DFT results

formula; space group; system; method; heat-carrier mean free path (median) [nm]; median speed of heat-carrying phonons [km/s]; median relaxation time τ of the heat carriers [ps]
NiLaSb; F-43m; absolute temperature 300 K; r2SCAN; 3.9; 2.0; 1.8
In2Ca3P4; Pnnm; absolute temperature 300 K; r2SCAN; 34; 2.8; 9.9
NdTeF; P4/nmm; absolute temperature 300 K; r2SCAN; 9.8; 2.1; 4.7
SnZn2GeN4; Pmn2_1; absolute temperature 300 K; r2SCAN; 380; 3.3; 100
HfCuKSe2S; Cmcm; absolute temperature 300 K; r2SCAN; 15; 2.2; 7.3
SnO2; Pbcn; absolute temperature 600 K; r2SCAN; 43; 3.2; 12
cubic WNa2O4; -; absolute temperature 300 K; r2SCAN; 12; 2.2; 5.3
ThB4O8; C2/c; at 600 K; r2SCAN; 10; 3.0; 4.9
double perovskite RuGdSr2O6; -; absolute temperature 300 K; r2SCAN; 26; 2.8; 8.7
Hf5Si3; P6_3/mcm; absolute temperature 600 K; r2SCAN; 59; 2.6; 26
In2NiSe4; P1; absolute temperature 300 K; r²SCAN+rVV10; 30; 1.8; 15
Sr3Al3Ge2SbO14; P321; at 600 K; r2SCAN; 4.2; 2.7; 1.6
CaTi2O5; Pbam; at 300 K; r2SCAN; 16; 3.7; 3.4
matlockite-type CaHCl; -; absolute temperature 300 K; r2SCAN; 8.0; 2.8; 3.0
ordered Hg0.75Zn0.25S; P-43m; absolute temperature 300 K; r²SCAN+rVV10; 4.9; 1.2; 2.9
MgWO4; Pbcn; at 300 K; r2SCAN; 25; 2.9; 8.0